Relaxed structures from a DFT study of interstitial F in Zn2SnO4 (P4122)

They can include metastable forms and reference structures, such as a clean host or a free molecule. Learned potentials proposed many of the starting structures, and made any amorphous part.

A periodic cell (FO160Sn40Zn80, charge +2, atomic moments summing to 0.9 μB), relaxed in r2SCAN:
281
Lattice="6.133 12.266 -8.6148 6.133 12.266 8.6148 12.266 -6.133 -8.6148" pbc="T T T"
Zn 17.025 6.135 -15.072
O 18.348 7.715 -15.129
O 16.815 3.187 -12.985
O 16.837 6.068 -12.967
O 16.827 9.347 -13.005
Sn 15.339 4.696 -12.921
O 13.84 6.069 -12.857
Zn 18.392 10.894 -12.901
O 13.854 9.34 -12.841
O 19.979 9.342 -12.842
Zn 16.845 7.699 -11.852
Zn 13.607 0.042 -10.94
O 15.199 10.692 -10.855
Sn 13.66 3.097 -10.8
O 15.195 4.524 -10.839
O 12.306 4.586 -10.823
Zn 13.644 6.151 -10.773
Sn 13.707 9.204 -10.772
Sn 19.828 9.194 -10.764
O 12.332 10.704 -10.821
O 18.461 10.701 -10.82
Zn 19.776 12.266 -10.756
O 12.318 1.563 -10.696
O 12.33 7.707 -10.713
O 15.197 7.705 -10.688
O 18.457 7.693 -10.717
O 18.463 13.831 -10.719
O 21.324 13.842 -10.678
O 15.121 1.553 -10.646
Zn 10.686 4.608 -9.689
Zn 16.858 4.612 -9.714
Zn 10.721 10.703 -9.688
Zn 16.837 10.715 -9.694
Zn 12.143 1.507 -8.654
O 13.779 2.947 -8.692
O 13.833 6.195 -8.675
O 7.716 9.066 -8.684
O 13.848 9.062 -8.701
O 7.69 12.323 -8.668
O 13.836 12.328 -8.671
O 19.965 12.33 -8.665
O 19.977 15.193 -8.694
Zn 12.26 -4.76 -8.611
O 10.713 0.082 -8.561
Sn 15.29 1.603 -8.606
O 16.828 6.182 -8.553
Zn 12.266 7.529 -8.615
Zn 18.397 7.512 -8.615
Sn 9.205 7.574 -8.606
Sn 15.335 7.57 -8.619
O 10.704 12.316 -8.55
O 16.832 12.327 -8.561
Zn 12.278 13.627 -8.611
Zn 18.397 13.644 -8.617
Sn 15.335 13.702 -8.61
Sn 21.467 13.701 -8.609
F 13.802 0.062 -8.535
O 10.654 2.959 -8.519
O 10.706 6.204 -8.55
O 10.694 9.066 -8.525
O 16.822 9.058 -8.539
O 16.818 15.199 -8.533
Zn 19.945 10.703 -7.556
Zn 7.692 4.586 -7.53
Zn 13.796 4.641 -7.497
Zn 7.69 10.704 -7.526
Zn 13.823 10.706 -7.543
Zn 19.959 16.839 -7.54
Zn 13.844 -1.785 -7.373
O 15.523 1.512 -6.589
O 12.225 1.588 -6.556
O 9.345 -4.559 -6.543
Sn 10.821 -3.066 -6.457
Zn 10.9 0.011 -6.463
O 9.349 1.577 -6.532
Zn 10.887 6.15 -6.451
Zn 17.027 6.148 -6.454
O 6.075 7.697 -6.504
O 9.346 7.718 -6.537
O 12.212 7.706 -6.513
O 15.475 7.701 -6.547
O 18.339 7.702 -6.52
Sn 4.704 9.198 -6.453
Sn 10.84 9.209 -6.458
Sn 16.96 9.2 -6.47
Zn 10.898 12.269 -6.454
Zn 17.019 12.267 -6.465
O 12.212 13.842 -6.514
O 15.471 13.849 -6.541
O 18.329 13.837 -6.523
O 21.612 13.842 -6.541
O 9.329 13.877 -6.545
Sn 10.846 15.336 -6.454
Sn 16.963 15.34 -6.463
Zn 17.029 18.405 -6.455
O 9.348 -1.567 -6.38
O 12.208 -1.563 -6.399
Sn 10.82 3.081 -6.44
O 15.465 4.516 -6.381
O 6.072 4.57 -6.4
O 9.332 4.567 -6.365
O 12.196 4.575 -6.389
O 6.073 10.702 -6.395
O 9.341 10.699 -6.375
O 12.214 10.707 -6.404
O 15.469 10.687 -6.378
O 18.332 10.699 -6.423
O 15.471 16.825 -6.371
O 18.343 16.835 -6.403
O 21.607 16.815 -6.369
O 12.239 16.829 -6.33
Zn 7.693 1.556 -5.382
Zn 13.797 1.557 -5.366
Zn 7.7 7.686 -5.391
Zn 13.826 7.696 -5.386
Zn 7.688 13.81 -5.369
Zn 13.832 13.818 -5.384
Zn 19.952 13.846 -5.43
Zn 19.968 19.954 -5.381
O 10.71 -0.05 -4.372
O 4.537 3.206 -4.391
O 10.689 3.214 -4.38
O 16.813 3.195 -4.376
O 10.697 6.084 -4.355
O 16.832 6.065 -4.367
O 10.693 9.347 -4.39
O 16.823 9.339 -4.393
O 10.702 12.214 -4.364
O 16.835 12.202 -4.356
O 10.689 15.472 -4.382
O 16.825 15.473 -4.385
O 16.825 18.347 -4.357
Zn 6.144 -1.379 -4.304
Sn 9.202 -1.423 -4.308
O 13.844 -0.062 -4.263
Sn 9.195 4.718 -4.297
Sn 15.327 4.7 -4.298
Zn 6.137 4.764 -4.326
Zn 12.257 4.767 -4.291
O 4.543 6.063 -4.345
O 13.834 6.072 -4.26
Sn 9.205 10.836 -4.309
Sn 15.327 10.831 -4.309
Zn 6.137 10.888 -4.307
Zn 12.269 10.891 -4.305
Zn 18.376 10.862 -4.338
O 19.946 12.208 -4.327
Sn 9.201 16.955 -4.277
Sn 15.332 16.966 -4.302
Zn 18.392 17.044 -4.322
O 10.711 18.336 -4.283
O 7.704 -0.052 -4.246
O 7.723 3.208 -4.23
O 13.852 3.195 -4.228
O 7.689 6.089 -4.227
O 7.709 9.335 -4.226
O 13.846 9.336 -4.221
O 19.939 9.334 -4.25
O 7.701 12.204 -4.246
O 13.835 12.211 -4.248
O 13.85 15.462 -4.206
O 19.973 15.467 -4.23
Zn 12.28 16.966 -4.234
O 13.827 18.334 -4.242
Zn 4.58 1.54 -3.252
Zn 10.716 1.562 -3.233
Zn 4.587 7.671 -3.22
Zn 10.723 7.704 -3.239
Zn 16.829 7.69 -3.241
Zn 10.711 13.813 -3.216
Zn 16.802 13.821 -3.245
Zn 10.717 19.979 -3.171
Zn 16.848 19.964 -3.226
O 2.856 4.554 -2.304
Zn 7.51 0 -2.151
Sn 7.595 3.053 -2.166
O 6.206 4.546 -2.239
O 9.058 4.567 -2.228
O 12.331 4.567 -2.211
O 15.196 4.552 -2.235
Sn 7.581 9.198 -2.17
Sn 13.7 9.199 -2.152
Sn 19.798 9.196 -2.175
O 6.201 10.69 -2.205
O 9.064 10.689 -2.239
O 12.329 10.701 -2.209
O 15.195 10.69 -2.236
O 18.471 10.742 -2.186
Zn 7.517 12.266 -2.151
Zn 13.642 12.264 -2.153
O 9.059 16.818 -2.221
O 12.332 16.831 -2.181
O 15.19 16.825 -2.231
O 2.937 1.613 -2.065
O 6.185 1.583 -2.098
O 9.07 1.571 -2.069
Sn 13.7 3.066 -2.148
Zn 7.501 6.131 -2.122
Zn 13.645 6.136 -2.15
O 9.068 7.717 -2.071
O 12.328 7.699 -2.093
O 15.197 7.71 -2.072
O 18.446 7.697 -2.098
O 9.06 13.843 -2.071
O 12.33 13.832 -2.093
Sn 13.707 15.329 -2.132
Zn 13.655 18.408 -2.142
O 12.341 19.973 -2.083
O 15.2 19.986 -2.062
Sn 13.71 21.478 -2.135
O 6.175 7.703 -2.022
O 15.198 13.845 -2.05
Zn 4.539 4.169 -1.383
Zn 10.715 4.574 -1.08
Zn 16.841 4.573 -1.068
Zn 10.713 10.719 -1.084
Zn 16.831 10.72 -1.078
Zn 10.708 16.841 -1.056
O 4.069 5.932 -0.361
O 1.594 2.932 -0.095
O 7.709 2.937 -0.088
O 13.848 6.189 -0.053
O 7.755 9.091 -0.078
O 13.855 9.057 -0.081
O 7.698 12.33 -0.055
O 7.707 15.189 -0.084
O 13.838 15.194 -0.065
Sn 3.065 1.405 0.004
O 7.756 6.224 -0.037
Zn 12.299 7.509 0.018
Sn 9.27 7.581 -0.013
Sn 15.344 7.566 -0.004
O 13.827 12.317 -0.049
Zn 12.259 13.637 -0.001
Sn 9.2 13.701 0
Sn 15.308 13.695 0.022
O 13.84 18.464 -0.046
Zn 12.271 19.777 0.01
O 4.557 2.893 0.085
O 10.736 6.188 0.056
O 16.84 6.191 0.061
Zn 6.305 7.689 0.091
O 4.607 9.029 0.094
O 10.72 9.076 0.088
O 16.831 9.069 0.085
O 10.696 12.324 0.055
O 10.693 15.189 0.083
O 10.704 18.463 0.057
O 10.691 21.328 0.091
O 5.239 5.944 0.35
Zn 7.701 4.578 1.073
Zn 7.715 10.745 1.098
Zn 13.824 10.698 1.078
O 9.361 7.72 2.065
O 12.218 7.7 2.109
O 9.343 13.841 2.07
O 12.214 13.83 2.101
Sn 10.842 15.325 2.149
O 3.251 4.595 2.246
O 6.121 7.749 2.162
Sn 4.726 9.223 2.195
Sn 10.851 9.206 2.165
O 6.084 10.717 2.214
O 9.348 10.69 2.249
O 12.218 10.705 2.216
Zn 10.893 12.265 2.152
O 9.342 16.814 2.204
Zn 10.893 18.403 2.152
Zn 4.854 6.191 2.382
Zn 7.694 13.814 3.215
Zn 7.77 7.704 3.283
O 10.693 9.342 4.232
Sn 9.17 16.952 4.246
Sn 9.209 10.838 4.319
Zn 6.143 10.903 4.332
O 10.711 12.204 4.251
O 7.718 9.353 4.409
O 7.709 12.215 4.371
O 6.192 10.703 6.414
O 9.066 10.706 6.39
Zn 7.51 12.267 6.463

A periodic cell (FO64Sn16Zn32, charge -1), relaxed in r2SCAN with forces of up to 0.19 eV/Å left:
113
Lattice="6.133 6.133 -8.6148 6.133 -6.133 -8.6148 -6.133 6.133 -8.6148" pbc="T T T"
Zn 4.764 6.133 -23.689
O 4.55 3.21 -21.636
O 4.555 6.069 -21.611
Zn 6.119 4.758 -21.535
O 7.699 3.203 -21.443
Zn 4.58 7.679 -20.47
O 2.906 4.578 -19.591
O 6.21 1.55 -19.356
Sn 7.56 3.058 -19.371
O 6.191 4.566 -19.436
O 2.955 1.603 -19.303
O 9.066 1.576 -19.296
O 2.944 7.718 -19.309
Zn 4.61 4.614 -18.315
O 7.705 0.06 -17.277
O 1.401 2.744 -17.329
O 7.733 2.937 -17.311
O 1.482 6.312 -17.282
O 1.597 9.094 -17.329
O 4.537 0.012 -17.151
O 10.698 0.059 -17.18
Zn 6.136 1.31 -17.194
Sn 9.202 1.446 -17.228
Sn 3.073 1.451 -17.228
F 3.075 4.398 -17.224
O 4.657 6.314 -17.183
Sn 3.069 7.567 -17.231
O 4.74 2.739 -17.133
Zn 1.518 4.602 -16.162
O 3.18 1.601 -15.153
O 9.338 1.577 -15.161
O 3.194 7.716 -15.151
Zn 4.736 0.007 -15.065
O 6.061 1.548 -15.06
O -0.073 1.551 -15.102
Sn -1.425 3.059 -15.085
Sn 4.695 3.073 -15.09
Zn -1.364 6.135 -15.086
Zn 4.731 6.123 -15.087
O -0.063 7.704 -15.111
Sn -1.432 9.199 -15.071
O 3.192 -1.574 -14.971
O 6.063 -1.564 -15.022
O -0.052 4.564 -15.025
O 6.079 4.571 -15.027
O -0.058 10.698 -15.029
O 3.235 4.579 -14.867
Zn 1.551 1.57 -13.993
Zn 7.686 1.572 -13.995
Zn 1.559 7.676 -13.987
O 4.539 -2.918 -12.999
Sn 9.169 -1.433 -12.98
O 4.546 -0.065 -12.964
O -1.561 3.204 -13.014
O 4.592 3.2 -12.987
O -1.547 6.075 -12.984
O 7.681 -2.932 -12.86
Sn 3.05 -1.437 -12.912
Zn 6.122 -1.372 -12.917
O 1.554 -0.057 -12.86
O 7.679 -0.052 -12.9
Sn -3.043 4.698 -12.934
Sn 3.106 4.7 -12.865
Zn 0.021 4.755 -12.926
Zn 6.15 4.76 -12.931
O 4.595 6.081 -12.941
O 1.59 3.21 -12.82
O 7.732 3.217 -12.844
O 1.584 6.067 -12.845
Zn 4.594 1.562 -11.855
Zn -1.546 7.702 -11.85
O -3.188 4.561 -10.873
O 6.21 -4.583 -10.78
Sn 7.574 -3.057 -10.761
O 2.916 -1.575 -10.844
O 6.191 -1.56 -10.819
Zn 1.37 0.003 -10.757
Zn 7.533 -0.006 -10.76
Sn 1.435 3.065 -10.77
Sn 7.587 3.072 -10.776
O 0.064 4.564 -10.815
O 2.937 4.552 -10.813
O 6.208 4.57 -10.821
Zn 1.373 6.133 -10.769
O 0.069 1.57 -10.731
O 2.937 1.582 -10.68
O 6.209 1.579 -10.742
Zn 4.576 -1.557 -9.694
Zn -1.569 4.575 -9.691
Zn 4.602 4.57 -9.689
O 1.573 0.065 -8.666
O 1.576 2.924 -8.698
O -4.532 6.151 -8.692
Zn 6.134 -4.818 -8.643
O 4.565 0.063 -8.562
Zn 0.028 1.442 -8.588
Sn 3.07 1.431 -8.614
Zn 6.112 1.44 -8.635
O 4.54 -3.197 -8.532
O 4.564 2.924 -8.53
O -1.593 2.962 -8.514
Zn 1.56 -1.555 -7.536
Zn -4.558 4.577 -7.541
Zn 1.536 4.57 -7.539
O -0.073 1.576 -6.485
O 3.203 1.581 -6.548
Sn -1.449 3.072 -6.451
O 3.221 -1.574 -6.386
O 3.202 4.553 -6.416
Zn 1.545 1.561 -5.376
O 1.592 -0.064 -4.265
Zn -1.548 1.57 -3.233
Zn 1.397 0.009 -2.163

A periodic cell (FO160Sn40Zn80, charge +1), relaxed in r2SCAN with forces of up to 0.11 eV/Å left:
281
Lattice="6.133 12.266 -8.6148 6.133 12.266 8.6148 12.266 -6.133 -8.6148" pbc="T T T"
Zn 17.022 6.136 -15.078
O 18.336 7.719 -15.127
Zn 18.533 10.807 -13.115
O 16.83 3.22 -12.998
O 16.831 6.091 -12.974
O 16.795 9.348 -13.044
Sn 15.336 4.706 -12.92
O 13.831 6.072 -12.863
O 13.804 9.297 -12.839
O 19.969 9.362 -12.821
Zn 16.829 7.693 -11.832
O 17.748 11.27 -11.38
O 15.191 4.561 -10.851
O 15.108 10.677 -10.863
Zn 13.642 0.003 -10.775
Sn 13.704 3.066 -10.779
O 12.324 4.56 -10.823
Zn 13.635 6.122 -10.763
Sn 13.642 9.174 -10.759
O 12.293 10.693 -10.825
Zn 19.872 12.331 -10.775
O 12.33 1.57 -10.728
O 15.197 1.58 -10.689
O 12.297 7.671 -10.702
O 15.181 7.723 -10.683
O 18.474 7.732 -10.734
O 18.514 13.87 -10.681
O 21.358 13.872 -10.676
O 18.618 10.693 -10.297
Zn 10.705 4.581 -9.699
Zn 16.837 4.582 -9.696
Zn 10.683 10.71 -9.688
Zn 16.636 10.747 -9.578
O 13.824 0.072 -8.671
O 13.836 2.925 -8.701
O 13.828 6.187 -8.667
O 7.715 9.063 -8.7
O 13.828 9.056 -8.693
O 7.697 12.33 -8.668
O 13.833 12.328 -8.665
O 20.008 15.224 -8.681
Zn 12.268 -4.756 -8.624
O 10.697 0.076 -8.639
Zn 12.272 1.415 -8.63
Sn 15.334 1.439 -8.62
O 10.695 6.184 -8.552
O 16.842 6.208 -8.574
Zn 12.259 7.497 -8.592
Zn 18.402 7.539 -8.619
Sn 9.203 7.567 -8.616
Sn 15.324 7.562 -8.609
O 10.694 12.329 -8.56
O 20.003 12.364 -8.641
Zn 12.258 13.643 -8.617
Zn 18.419 13.638 -8.596
Sn 15.313 13.727 -8.581
Sn 21.493 13.726 -8.596
O 10.7 2.929 -8.53
O 10.687 9.061 -8.528
O 16.79 9.065 -8.527
O 16.814 12.365 -8.525
O 16.818 15.207 -8.531
Zn 13.851 -1.55 -7.575
Zn 7.693 4.58 -7.538
Zn 13.818 4.569 -7.541
Zn 7.691 10.705 -7.545
Zn 13.809 10.706 -7.535
Zn 19.959 10.716 -7.55
Zn 19.965 16.864 -7.525
O 9.318 -4.548 -6.56
Zn 10.85 -0.023 -6.63
O 9.342 1.559 -6.573
Sn 10.804 -3.079 -6.492
O 12.185 1.524 -6.491
O 15.47 1.583 -6.546
Sn 10.832 3.047 -6.452
Zn 10.881 6.12 -6.459
Zn 17.033 6.144 -6.469
O 6.084 7.707 -6.51
O 9.34 7.704 -6.544
O 12.2 7.692 -6.507
O 15.472 7.709 -6.541
O 18.344 7.714 -6.527
Sn 4.716 9.211 -6.451
Sn 10.828 9.196 -6.458
Sn 16.961 9.206 -6.459
Zn 10.886 12.263 -6.466
O 12.201 13.834 -6.517
O 18.344 13.847 -6.512
O 9.33 13.854 -6.545
O 15.466 13.869 -6.523
O 21.625 13.859 -6.529
Sn 10.832 15.335 -6.47
Sn 16.972 15.348 -6.463
Zn 17.019 18.407 -6.464
O 9.352 -1.538 -6.369
O 12.179 -1.549 -6.449
O 9.339 4.535 -6.371
O 12.205 4.546 -6.401
O 6.08 4.571 -6.404
O 15.469 4.56 -6.386
O 6.082 10.716 -6.402
O 9.335 10.689 -6.379
O 12.2 10.697 -6.408
O 15.465 10.693 -6.383
O 18.338 10.706 -6.419
Zn 17.029 12.284 -6.443
O 12.202 16.838 -6.411
O 15.471 16.832 -6.38
O 18.344 16.848 -6.406
O 21.617 16.837 -6.373
Zn 7.705 1.546 -5.393
Zn 13.831 1.577 -5.382
Zn 7.699 7.688 -5.386
Zn 13.825 7.694 -5.391
Zn 7.694 13.807 -5.397
Zn 13.814 13.833 -5.377
Zn 19.968 13.826 -5.391
Zn 19.935 19.927 -5.398
F 10.48 0.145 -4.462
O 4.561 3.213 -4.389
O 10.688 3.198 -4.379
O 16.825 3.217 -4.398
O 4.567 6.078 -4.362
O 10.699 6.067 -4.361
O 16.838 6.085 -4.373
O 10.685 9.34 -4.39
O 16.821 9.349 -4.393
O 10.698 12.206 -4.371
O 16.832 12.209 -4.362
O 10.689 15.468 -4.396
O 16.826 15.483 -4.394
O 16.837 18.346 -4.367
O 10.728 18.36 -4.368
Sn 9.143 -1.513 -4.307
Zn 6.108 -1.371 -4.297
O 7.716 -0.082 -4.26
Sn 9.195 4.699 -4.305
Sn 15.338 4.714 -4.318
Zn 6.13 4.76 -4.307
Zn 12.272 4.758 -4.309
O 7.699 6.072 -4.25
O 13.832 6.078 -4.26
Sn 9.196 10.834 -4.31
Sn 15.326 10.84 -4.317
Zn 6.131 10.899 -4.303
Zn 12.263 10.889 -4.312
Zn 18.401 10.892 -4.315
O 13.825 12.213 -4.258
O 19.965 12.211 -4.261
Sn 9.25 16.985 -4.301
Zn 12.29 17.029 -4.325
Sn 15.337 16.974 -4.31
Zn 18.399 17.023 -4.306
O 13.84 18.351 -4.258
O 13.86 -0.059 -4.246
O 7.72 3.19 -4.223
O 13.855 3.213 -4.21
O 7.709 9.341 -4.228
O 13.841 9.343 -4.231
O 19.979 9.341 -4.232
O 7.701 12.218 -4.245
O 13.839 15.485 -4.231
O 19.984 15.476 -4.231
Zn 4.576 1.566 -3.238
Zn 4.579 7.697 -3.238
Zn 10.708 7.693 -3.24
Zn 16.846 7.699 -3.242
Zn 10.738 13.814 -3.244
Zn 16.848 13.834 -3.244
Zn 10.728 19.979 -3.237
Zn 16.827 19.96 -3.241
Zn 10.739 1.722 -3.061
Sn 7.559 3.066 -2.156
O 9.065 4.544 -2.236
O 2.925 4.56 -2.242
O 6.191 4.567 -2.21
O 12.329 4.58 -2.209
O 15.216 4.587 -2.241
Zn 7.508 6.133 -2.152
Zn 13.641 6.156 -2.174
Sn 7.565 9.195 -2.161
Sn 13.694 9.21 -2.162
Sn 19.835 9.2 -2.164
O 6.19 10.699 -2.209
O 9.055 10.69 -2.24
O 12.322 10.71 -2.213
O 15.186 10.696 -2.249
O 18.465 10.701 -2.218
Zn 13.643 12.273 -2.162
Sn 13.697 15.345 -2.163
O 9.088 16.824 -2.24
O 12.326 16.843 -2.216
O 15.195 16.828 -2.242
Zn 13.646 18.408 -2.157
Sn 13.701 21.47 -2.156
Zn 7.491 -0.012 -2.146
O 2.929 1.582 -2.073
O 6.195 1.559 -2.104
Sn 13.737 3.113 -2.127
O 6.19 7.698 -2.101
O 9.061 7.71 -2.075
O 12.322 7.71 -2.105
O 15.194 7.723 -2.083
O 18.458 7.704 -2.103
Zn 7.501 12.249 -2.14
O 9.106 13.813 -2.064
O 12.332 13.839 -2.1
O 15.192 13.86 -2.094
Sn 7.661 15.282 -2.148
O 12.331 19.971 -2.098
O 15.193 19.981 -2.071
O 9.063 1.576 -2.049
Zn 4.57 4.583 -1.088
Zn 10.711 4.592 -1.075
Zn 16.859 4.585 -1.072
Zn 10.703 10.709 -1.088
Zn 16.838 10.703 -1.12
Zn 10.737 16.845 -1.055
O 1.572 2.932 -0.088
O 7.693 2.937 -0.083
O 7.698 6.197 -0.057
O 13.826 6.199 -0.065
O 7.708 9.063 -0.09
O 13.847 9.073 -0.09
O 7.697 12.33 -0.058
O 13.841 12.334 -0.062
O 7.75 15.179 -0.077
O 13.844 15.206 -0.092
O 13.837 18.459 -0.054
Sn 3.063 1.437 -0.004
Zn 6.133 7.515 -0.005
Zn 12.26 7.517 -0.008
Sn 9.198 7.573 -0.005
Sn 15.324 7.565 -0.02
Zn 12.272 13.645 0
Sn 9.217 13.677 0.022
Sn 15.328 13.723 -0.034
Zn 12.279 19.78 0.005
O 4.548 2.933 0.078
O 4.563 6.194 0.054
O 10.697 6.201 0.052
O 16.834 6.205 0.057
O 4.552 9.067 0.078
O 10.687 9.068 0.078
O 16.811 9.072 0.068
O 10.716 12.314 0.06
O 10.699 15.187 0.086
O 10.715 18.468 0.06
O 10.712 21.345 0.093
Zn 7.692 4.587 1.077
Zn 7.686 10.704 1.068
Zn 13.806 10.716 1.059
Zn 4.767 6.147 2.144
O 6.076 7.711 2.093
O 9.337 7.719 2.064
O 12.199 7.705 2.086
Sn 4.7 9.21 2.147
Sn 10.829 9.208 2.148
O 9.353 13.838 2.082
O 12.218 13.835 2.102
O 3.194 4.555 2.246
O 6.074 10.709 2.2
O 9.337 10.695 2.231
O 12.214 10.701 2.214
Zn 10.901 12.272 2.162
Sn 10.841 15.337 2.156
O 9.344 16.821 2.233
Zn 10.898 18.408 2.158
Zn 7.695 7.697 3.222
Zn 7.694 13.826 3.223
O 10.682 9.344 4.219
Sn 9.19 10.838 4.299
Zn 6.132 10.895 4.304
O 10.696 12.212 4.254
Sn 9.199 16.971 4.3
O 7.707 9.343 4.387
O 7.696 12.214 4.356
O 6.196 10.706 6.404
O 9.054 10.697 6.372
Zn 7.511 12.27 6.455

A periodic cell (FO64Sn16Zn32, charge +1), relaxed in r2SCAN with forces of up to 0.22 eV/Å left:
113
Lattice="6.133 6.133 -8.6148 6.133 -6.133 -8.6148 -6.133 6.133 -8.6148" pbc="T T T"
O 6.07 4.604 -23.664
Zn 4.751 6.162 -23.72
O 4.561 3.23 -21.652
Zn 6.133 4.783 -21.557
O 4.578 6.107 -21.604
O 7.695 3.243 -21.472
Sn 3.085 4.73 -21.54
O 2.934 4.589 -19.478
O 6.203 1.588 -19.352
Sn 7.569 3.093 -19.404
O 6.195 4.603 -19.448
O 2.938 1.607 -19.337
O 9.058 1.601 -19.332
O 2.928 7.74 -19.32
Zn 4.57 4.561 -18.334
O 1.567 0.087 -17.323
O 7.701 0.095 -17.299
Zn 6.132 1.409 -17.257
Sn 3.069 1.457 -17.27
Sn 9.204 1.466 -17.267
O 1.582 2.947 -17.344
O 7.717 2.96 -17.337
O 1.567 6.217 -17.312
O 1.555 9.093 -17.346
O 4.57 0.082 -17.206
O 10.689 0.074 -17.21
O 4.564 2.941 -17.169
O 4.527 6.199 -17.19
Sn 3.034 7.611 -17.25
Zn 1.549 4.591 -16.2
O -0.066 1.583 -15.175
O 3.21 1.598 -15.197
O 6.082 1.585 -15.154
O 9.339 1.599 -15.191
O -0.032 7.732 -15.16
O 3.199 7.739 -15.186
Zn 4.708 0.057 -15.084
Sn -1.428 3.089 -15.108
Sn 4.71 3.082 -15.101
O 6.065 4.606 -15.067
Zn 4.644 6.095 -15.126
Zn -1.328 6.155 -15.082
Sn -1.412 9.227 -15.106
O 9.342 -1.552 -15.003
O 3.174 -1.535 -15.022
O 6.017 -1.491 -15.002
O -0.049 4.584 -15.048
O 3.2 4.57 -15.034
Zn 1.553 1.562 -14.071
Zn 7.696 1.594 -14.018
Zn 1.56 7.726 -14.003
O 4.526 -2.87 -13.025
O 4.541 -0.014 -12.982
O -1.558 3.225 -13.033
O 4.558 3.231 -13.04
Sn 3.077 4.725 -12.966
Zn 0.004 4.795 -12.96
Zn 6.14 4.804 -12.964
O -1.555 6.095 -12.988
O 4.556 6.093 -12.991
O 7.735 -2.885 -12.853
Sn 3.055 -1.404 -12.947
Zn 6.112 -1.331 -12.919
O 1.563 -0.02 -12.889
O 7.708 -0.038 -12.906
O 1.589 3.223 -12.931
O 7.716 3.232 -12.867
Sn -3.045 4.705 -12.939
O 1.569 6.091 -12.895
Zn -1.58 1.593 -11.881
Zn 4.587 1.599 -11.872
Zn -1.539 7.72 -11.867
O 2.933 -1.551 -10.876
O 6.202 -1.538 -10.853
Sn 1.45 3.085 -10.913
O -3.195 4.566 -10.871
O 2.92 4.565 -10.903
O 6.183 4.595 -10.857
O 6.195 -4.537 -10.755
Sn 7.571 -3.04 -10.79
Zn 1.426 0.003 -10.818
Zn 7.516 0.029 -10.797
Sn 7.556 3.099 -10.803
O 0.078 4.566 -10.835
Zn 1.384 6.157 -10.789
O 0.085 1.607 -10.736
O 2.916 1.629 -10.666
O 6.194 1.59 -10.742
Zn 4.59 -1.565 -9.729
Zn -1.56 4.594 -9.709
Zn 4.566 4.591 -9.724
Zn -0.072 1.236 -8.796
F 1.792 3.183 -8.815
Zn 6.128 -4.742 -8.658
O 1.612 0.064 -8.74
O 4.559 -3.19 -8.559
O 4.618 0.043 -8.589
Sn 3.127 1.381 -8.619
Zn 6.146 1.402 -8.643
O 4.536 2.931 -8.56
O -1.605 2.946 -8.536
Zn -4.591 4.609 -7.579
Zn 1.572 -1.543 -7.548
Zn 1.53 4.811 -7.37
O 0.614 2.1 -7.164
O 3.279 1.57 -6.573
Sn -1.464 3.126 -6.483
O 3.218 -1.552 -6.398
O -0.213 1.489 -6.028
Zn 1.756 1.589 -5.286
O 1.6 -0.056 -4.261
Zn -1.556 1.598 -3.273
Zn 1.374 0.023 -2.18
